Calculated properties

Compound, Theory, ΔHf [eV/atom]
pyrite-type SiP2, r²SCAN, -0.14